DFT results

AlYN2 (space group R-3m, no. 166) by LDA -> formation energy from the elements -1.7 eV atom⁻¹